First-principles data

Formula  Space group  Case  Method  Remark  Result  experimental value
Co₃Ni₃Si₄ (cobalt nickel silicide)  Pmm2  -  r2SCAN  -  electronic density of states near the Fermi level (within about 0.4 eV) 0.543 states/eV per atom; DOS spin polarization near EF -22.20 %; largest local magnetic moment (spin contribution) 1.318 μB  -
Si₃CGe₂  Imm2  -  LDA  -  electronic density of states near the Fermi level (within about 0.4 eV) 0.086 states/eV per atom  -
intermetallic Pt₂ZnGa₂  P3̄m1  Ag substitutional on Zn, 1/6 substitution  r2SCAN  -  electronic density of states near the Fermi level (within about 0.4 eV) 0.302 states/eV per atom  -
Zr₃PdNi₃As₄ (zirconium palladium nickel arsenide)  Pm  neutral missing As atom (next to 2 Ni, 2 Pd and 3 Zr), 33-atom simulation cell  PBEsol  -  electronic density of states near the Fermi level (within about 0.4 eV) 0.492 states/eV per atom  -
La₂Mn₃RhP₄ (lanthanum manganese rhodium phosphide)  P4̄m2  Cu substitutional on Mn (site 3 of 3), 1/9 substitution  HSE06  doubtful: the cells may be in different spin or electronic states, so their differences needn't come from the stated change  electronic density of states near the Fermi level (within about 0.4 eV) 0.340 states/eV per atom; M_tot per cell 34.81 μB  -
intermetallic HfTi₂Ga₂  P4/mbm  Hg substitutional on Ga, 25% Hg-doped  HISS  -  electronic density of states near the Fermi level (within about 0.4 eV) 0.648 states/eV per atom  -
intermetallic Pd₆CuGa  P4/mmm  neutral C interstitial, 32-atom simulation cell  r²SCAN+rVV10  -  electronic density of states near the Fermi level (within about 0.4 eV) 0.762 states/eV per atom  -
ZrBi  P213  -  HSEsol  -  electronic density of states near the Fermi level (within about 0.4 eV) 0.396 states/eV per atom  -
rhombohedral MnCoLa₂O₆  -  -  r2SCAN  -  electronic density of states near the Fermi level (within about 0.4 eV) 0.277 states/eV per atom; DOS spin polarization near EF -99.25 %; largest local magnetic moment (spin contribution) 2.753 μB  -
Mn₄N (manganese nitride)  Pm3̄m  -  r2SCAN  -  electronic density of states near the Fermi level (within about 0.4 eV) 0.894 states/eV per atom; DOS spin polarization near EF 37.93 %; largest local magnetic moment (spin contribution) 3.399 μB  ordered moment = 4 μB (for Mn, corner site)
Mo₂AlC (molybdenum aluminum carbide)  R3m  B substitutional on C, 25% B-doped  optB88-vdW  -  electronic density of states near the Fermi level (within about 0.4 eV) 0.561 states/eV per atom  -
intermetallic Nb₂Pd  P4/nmm  -  HSE06  -  electronic density of states near the Fermi level (within about 0.4 eV) 0.636 states/eV per atom  -
intermetallic TiW₇  P4̄m2  -  mBEEF  -  electronic density of states near the Fermi level (within about 0.4 eV) 0.651 states/eV per atom  -
intermetallic YTiCu₂Pd₄  Pmm2  -  LDA  -  electronic density of states near the Fermi level (within about 0.4 eV) 0.570 states/eV per atom  -
Ga₄Se₃S₂  C2/m  -  PBEsol  -  electronic density of states near the Fermi level (within about 0.4 eV) 0.210 states/eV per atom  -
Sn₂Si₉C  P3m1  -  LDA  -  electronic density of states near the Fermi level (within about 0.4 eV) 0.149 states/eV per atom  -
Au3Sn2Bi2  C2/m  As substituting for Bi, 12.5% As  PBEsol  -  electronic density of states near the Fermi level (within about 0.4 eV) 0.393 states/eV per atom  -
Ti₈Si₂C₃N  Cm  -  PBEsol  -  electronic density of states near the Fermi level (within about 0.4 eV) 0.469 states/eV per atom; Ti₄SiN₂–Ti₄SiC₂ mixing energy (Cmcm endmembers as reference) -7.414 meV per atom  -
ZrIr2Zn  Fm-3m  neutral Zn-on-Ir antisite, 32-atom cell  HSE06  -  electronic density of states near the Fermi level (within about 0.4 eV) 0.156 states/eV per atom  -
intermetallic MoRh₂Co  I4/mmm  -  r2SCAN  -  electronic density of states near the Fermi level (within about 0.4 eV) 0.670 states/eV per atom; DOS spin polarization near EF -16.10 %; largest local magnetic moment (spin contribution) 1.861 μB  -
Ba₃ScTa₂O₉ (barium scandium tantalum oxide)  P3̄m1  H substitutional on O (next to 2 Ta), 1/18 substitution  r2SCAN  -  electronic density of states near the Fermi level (within about 0.4 eV) 0.285 states/eV per atom  -
Zr₂Pd₃Te₁₀ (zirconium palladium telluride)  P1̄  neutral missing Te atom (site 3 of 5), 30-atom simulation cell  r²SCAN-L  -  electronic density of states near the Fermi level (within about 0.4 eV) 0.428 states/eV per atom  -
FeSi₂ (iron silicide)  P4/mmm  Pt substitutional on Si, 12.5% Pt-doped  PBEsol  doubtful: the average over energy may be far from the value at the Fermi level itself, and can even change the other way  electronic density of states near the Fermi level (within about 0.4 eV) 0.541 states/eV per atom  -
epsilon-FeSi-type NiSi  -  Be substitutional on Si, 6.25% Be-doped  vdW-DF3-opt2  -  electronic density of states near the Fermi level (within about 0.4 eV) 0.316 states/eV per atom  -